Calculated properties

exchange reaction Pt(CH2CHCH2)2(g) + GeH4(g) → PtH(CH2CHCH2)(g) + GeH3CH2CHCH2(g); PBE0-D3(BJ)//ωB97X-D3(BJ) (remark: not checked against measurements); reaction enthalpy at 298 K: 121.6 kJ/mol
oxidation of the Ge–H bond in the Ge cluster model Ge(GeH3)2F-H by peracetic acid in aqueous solution, stepwise oxidative pathway, 1 M etchant, 3 added explicit waters; PBE0-D3(BJ)/SMD//B3LYP-D4 (remark: this method missed its lab check); Gibbs energy of the second transition state relative to the separated reactants (Ge-O forms, H-O forms, Ge-H breaks and O-O breaks, 25 °C): 99.1 kJ/mol
single hydrogen atom at an oxygen vacancy site in amorphous In-Ga-Sn oxide, cation ratio In:Ga:Sn = 1:1:1, In–H–Sn bridge in charge state 0, In–H 1.86 Å, H–Sn 1.94 Å, min. H···O separation 2.50 Å; r2SCAN (remark: a learned potential made the glass); Bader charge of H: -0.45 e
amorphous 1:3:2 indium-gallium-zinc oxide, O atom (bonded to 1 In and 2 Zn; to 1 In, 1 Ga and 1 Zn without the defect; 2.55 Å from the defect) at an O vacancy (charge +2; the missing O was bonded to 1 In, 1 Ga and 2 Zn; nearest metals Ga at 2.0 Å, Zn at 2.1 Å, Zn at 2.5 Å, In at 2.7 Å and Ga at 3.5 Å); HSE06 on r²SCAN geometries (remark: such values missed their lab check; a learned potential made the glass; includes a lasting rearrangement of the glass; the sign means little, as η is near 1); quadrupole coupling C_Q of ¹⁷O: -1.03 MHz
a parallel bilayer of GaSe-type AlS on HfS2 in AbC BccB stacking, sites lettered from the bottom, anions in capitals, strained to a common lattice; LDA (remark: not checked against measurements); energy relative to AbC AbbA stacking: 17.94 meV per unit cell; interlayer spacing between the facing atomic planes: 3.031 Å; electrostatic potential step (vacuum above minus below): 50.8 mV; interlayer shear mode of rigid layers: 13.8 cm-1; interlayer breathing mode of rigid layers: 36.6 cm-1
bulk BAs (F-43m) in which 1.56% of the boron sites are occupied by silicon (impurity density 5.7×10²⁰ cm⁻³), periodically repeated neutral dopants, lattice constants fixed at the undoped r2SCAN values, no SOC; LAK on r²SCAN geometries (remark: not checked against measurements); shift on doping of the lowest level into which the conduction band edge splits: -0.077 eV; spectral weight of the lowest level into which the conduction band edge splits: 90 %; shift on doping of the second-lowest level into which the conduction band edge splits: -0.028 eV; spectral weight of the second-lowest level into which the conduction band edge splits: 9 %
gaseous Cr(C6H6)⁻, sextet, in loosely held pieces, anion of: (benzene)chromium; PBE0-D3(BJ)//ωB97X-D3(BJ) (remark: the quartet is spin-contaminated, so the true gap may differ much); electronic energy of the quartet relative to the sextet: 0.65 eV
magnesium aluminium oxide in No. 227, spinel, [110] tension, all other stress components relaxed; RPBE (remark: past the first instability in r2SCAN); true tensile stress (at 17.5% tensile strain): 22.6 GPa; true tensile stress (at 20% tensile strain): 23.4 GPa; true tensile stress (at 22.5% tensile strain): 24.4 GPa; true tensile stress (at 25% tensile strain): 25.1 GPa; true tensile stress (at 27.5% tensile strain): 25.9 GPa; true tensile stress (at 30% tensile strain): 26.1 GPa
the reaction Ir(acac)(CO)2* → Ir(CH3C(O)CC(CH3)O)(CO)2* + H* on Ir(211) precovered with 1.6 acac per nm², 1.82 nm² cell, acac: acetylacetonate; harmonic transition-state theory on rev-vdW-DF2 (remark: this method missed its lab check on clean surfaces' barriers; the layer rearranges into a higher form than its reference, and a lower one may exist; the layer has a lower arrangement that the search missed; the search may have missed a lower arrangement of the layer; may be too fast, as any rise to the separated fragments isn't counted); log10 of the forward rate constant in s⁻¹ (200 °C): 10.4; log10 of the forward rate constant in s⁻¹ (300 °C): 11.0; log10 of the forward rate constant in s⁻¹ (400 °C): 11.4
amorphous In-Ga-Zn oxide (In:Ga:Zn = 5:1:3), Ga atom (bonded to 4 O; 2.74 Å from the defect) at interstitial H (charge -1; as a hydroxyl; nearest metals Zn at 2.6 Å, Zn at 2.6 Å, In at 2.6 Å, In at 2.6 Å and Ga at 2.7 Å); LAK on r²SCAN geometries (remark: such values missed their lab check; a learned potential made the glass; metals trap two of the electrons, and in HSE06 such forms are almost never as stable as charge +1; includes a lasting rearrangement of the glass); quadrupole coupling C_Q of ⁷¹Ga: -7.7 MHz
cluster of 4 gold atoms on hydroxylated monoclinic HfO2(-111) with 2.3 terminal OH per nm² and 2.3 bridging OH per nm², lowest-energy isomer identified, without surface reaction; HSE06+D3(BJ)//r²SCAN+rVV10 (remark: the same calculation in r2SCAN+rVV10 missed its lab check); binding energy per atom against isolated adatoms (positive if bound): 1.41 eV; binding energy per atom against free atoms (positive if bound): 2.41 eV; energy to split into adsorbed clusters of 2 and 2 atoms: 0.67 eV
gaseous SiF2(NiPr2), name: (diisopropylamido)difluorosilicon; G0W0@ωB97X-D3(BJ)//ωB97X-D3(BJ) (remark: not checked against measurements); binding energy of occupied level 1 (counted from the highest, with levels of like energy grouped): 8.2 eV; binding energy of occupied level 2 (counted from the highest, with levels of like energy grouped): 9.1 eV; binding energy of occupied level 3 (counted from the highest, with levels of like energy grouped): 9.9 eV; binding energy of occupied level 4 (counted from the highest, with levels of like energy grouped): 11.9 eV; binding energy of occupied level 5 (counted from the highest, with levels of like energy grouped): 12.4 eV; binding energy of occupied level 6 (counted from the highest, with levels of like energy grouped): 13.1 eV
V_O defect in the interface region of a-Y2O3 on a-SiO2, a-Y2O3 side, 0.7 Å from interface 1, local coordination 1 Si + 3 Y; HSE06 (remark: one site in one model); net spin moment (charge state +1): 1 μB; shortest distance across the vacancy, Si-Y (charge state +1): 3.06 Å; largest Hirshfeld spin of one atom, on Si (charge state +1): 0.43 μB
reaction Ru(CH2CHCH2)2(cod)* → Ru(CH2CHCH2)(CH2CCH2)(cod)* + H* on Ru(0001) precovered with 1.9 CH2CHCH2 per nm², 1.59 nm² cell, cod: 1,5-cyclooctadiene; RPBE//rev-vdW-DF2 (remark: the reactant is unbound in this method, so this means little); activation barrier from the adsorbed reactant: 0.79 eV
wurtzite GaN in P63mc, Al on Ga's site next to a vacancy of Ga, charge -2, C1 symmetry, local vibrational mode: the 2nd highest of 5 found about its light atoms, mostly of atoms other than the defect's Al; HSE06 at r²SCAN's lattice (remark: may lie within the host's longitudinal optical band); harmonic wavenumber: 761 cm-1
polar orthorhombic (Pca21) ZrO2 with Lu on 6.25% of the cation sites and compensating vacancies on 1.56% of the O sites, (111) film at -2% biaxial strain, one quasi-random Zr30Lu2O63 cell, uniform polarization reversal through the tetragonal structure; PBEsol (remark: the same calculation in r2SCAN+rVV10 missed its lab check; probably an upper bound; real films switch at far lower fields); intrinsic coercive field from the path's steepest slope (forward): 7.2 MV/cm; intrinsic coercive field from the path's steepest slope (backward): 6.4 MV/cm